DFT results

HSE06 predicts that Mn2TmGe2 (space group No. 139) ((110) in-plane biaxial strain of +1.5%) has a theoretical energy gap of 0.00 eV. HISS gives AgAu2Y3Cd2Mg (space group No. 38) (ordered Amm2 structure with 33% unlike-atom pairs) (remark: doubtful: it includes the strain energy of another functional's geometry) a ΔE relative to the Amm2 ordered structure (67% unlike pairs) of 5.541 meV/atom.